Computed values

[PET-OMat-S+D3(BJ) (machine-learned potential)] monoclinic SnPtS4 (space group C2/m), 2D sheet, 1 layer thick: energy of cleavage = 0.35 J m⁻²
[TPSS] beta-gallium(III) nitride, N-site O (O_N), 1 out of 16 (remark: doubtful: it includes the strain energy of another functional's geometry): substitutional energy = -1.05 eV